DFT results

DFT-PBEsol predicts that Pb₃Sr₂ (P4/mbm) (r²SCAN geometry) has a mean Fermi velocity of 6.26 ×10⁵ m/s.

DFT-PBEsol predicts that delafossite PtCoO₂ (r²SCAN geometry) has a mean Fermi velocity of 8.67 ×10⁵ m/s.